[r2SCAN with HSE06 band edges] thortveitite-type In2Si2O7, O monovacancy (V_O), multiplicity 2, Wyckoff letter c, fractional position 0, 0, 0.5 (remark: further charges may be stable): transition level above valence band (+2/0) = 3.73 eV, transition level below conduction band (+2/0) = 0.99 eV
[r2SCAN+rVV10 with HSE06 band edges] stannite SnCdCu2Te4, In dopant on a Cd site (In_Cd), growth conditions most conducive to defect formation: formation energy with Fermi level at valence band top (charge +1) = -0.04 eV, formation energy with Fermi level at valence band top (charge 0) = 0.65 eV
[r2SCAN+rVV10 with HSE06 band edges] C17H16N2 in P-1, O on N's site, site 2i at 0.17 0.87 0.19: zero phonon line (electron capture at charge +1) = 2.66 eV, relaxation energy (electron capture at charge +1) = 0.26 eV, mean phonon energy (electron capture at charge +1) = 128 meV, classical barrier to nonradiative capture (electron capture at charge +1) = 5.68 eV, emission peak if radiative (electron capture at charge +1) = 2.41 eV, emission width at 300 K (electron capture at charge +1) = 0.43 eV
[r2SCAN+U] NiBaF6 in R-3m, #166: energy above hull = 0.0 meV/atom, density = 4.78 g/cm³
[HSE06 hybrid DFT] SrAl2O4 in P21, interstitial H: transition level above valence band (+1/-1) = 4.16 eV, transition level below conduction band (+1/-1) = 1.79 eV
[r2SCAN meta-GGA] LaNiC2 in Amm2, (100) surface, ending in half a plane of La over NiC2: work function = 2.47 eV
[r2SCAN meta-GGA] BaCu2S2 in I4/mmm, (101) surface, ending in half a plane of Ba over Cu: theoretical gap at face = 0.74 eV
[r2SCAN meta-GGA] MoFe2 Laves phase in P63/mmc, (10-10) surface, ending in Mo2Fe over 2 Fe: moment within spheres of topmost atoms (Fe) = 3.19 μB